1. CuPtCrO4 (P4_122): r2SCAN+U largest atomic moment 2.45 μB, magnetisation 0.00 T, lead of parallel spins over the best other order -6 meV per magnetic atom
2. AgThNTe (P4/nmm): r2SCANh net moment 0.00 μB per atom
3. MgAs2Cl2 (P-3m1): r2SCAN+rVV10 bulk modulus 25 GPa
4. AgCu5O3 (P-3m1), temperature: 300: Boltzmann equation in PET-MAD, on a structure that the potential relaxed and DFT didn't share of the lattice thermal conductivity that is tunnelling between modes at 300 K by the Boltzmann equation in a learned potential 17.32 %, share of the heat-carrying phonons' scattering that is by four-phonon collisions at 300 K by the Boltzmann equation in a learned potential 15.9 %, free path beyond which half of the heat is carried at 300 K by the Boltzmann equation in a learned potential 3.3 nm, lattice thermal conductivity along a at 300 K by the Boltzmann equation in a learned potential 1.58 W/(m K), lattice thermal conductivity along b at 300 K by the Boltzmann equation in a learned potential 1.58 W/(m K), lattice thermal conductivity along c at 300 K by the Boltzmann equation in a learned potential 1.96 W/(m K)
5. TlTe2 (P-3m1): r2SCAN, from the Fermi surface mean plasma frequency 7.23 eV
6. GeSi (P2_1): r2SCAN meta-GGA lattice thermal conductivity in its best direction at 300 K by the Boltzmann equation in r2SCAN 34.90 W/(m K), rise in the lattice thermal conductivity in r2SCAN at 300 K with one isotope of each element 8.2 %
7. GaAlSi2As2 (P3m1): HSE06 with spin-orbit coupling where it matters, at 300 K density-of-states mass of the electrons in HSE06 2.19 mₑ
8. AlZr6N8 (Fm-3m): r2SCAN meta-GGA density 6.24 g/cm³, energy above competing phases 61 meV/atom, cohesive energy 6.85 eV/atom, states at Fermi level 0.13 per eV per atom
9. LiVMo2Se6 (P6_3/mcm), temperature: 300: Boltzmann equation in PET-MAD, on a structure that the potential relaxed and DFT didn't mean lattice thermal conductivity at 300 K by the Boltzmann equation in a learned potential 11.46 W/(m K), lattice thermal conductivity in its best direction at 300 K by the Boltzmann equation in a learned potential 16.74 W/(m K), lattice thermal conductivity in its worst direction at 300 K by the Boltzmann equation in a learned potential 0.89 W/(m K), ratio of the best direction's lattice thermal conductivity to the worst's at 300 K by the Boltzmann equation in a learned potential 18.80, mean lattice thermal conductivity with one isotope of each element at 300 K by the Boltzmann equation in a learned potential 12.39 W/(m K), mean width of the phonons, as a share of their frequency, at 300 K by the Boltzmann equation in a learned potential 1.65 %
10. Ge3SiO8 (Cmmm), carriers: holes: HSE06 with spin-orbit coupling where it matters, averaged at 300 K, over all directions mean hole mass in HSE06 1.36 mₑ
11. TaMo2 (P4/mmm): the Boltzmann equation for a metal (r2SCAN, scaled by Ziman's formula, with PBEsol's spin-orbit correction) phonon-limited resistivity at 77 K by Ziman's formula in r2SCAN, with any correction for spin-orbit coupling 0.60 μΩ cm
12. Tl4HgZn5Te8 (C2), temperature: 300: Boltzmann equation in r2SCAN mean lattice thermal conductivity at 300 K by the Boltzmann equation in r2SCAN 0.36 W/(m K), lattice thermal conductivity in its worst direction at 300 K by the Boltzmann equation in r2SCAN 0.32 W/(m K), ratio of the best direction's lattice thermal conductivity to the worst's at 300 K by the Boltzmann equation in r2SCAN 1.35, mean width of the phonons, as a share of their frequency, in r2SCAN at 300 K 6.6 %, share of the lattice thermal conductivity that is tunnelling between modes in r2SCAN at 300 K 41 %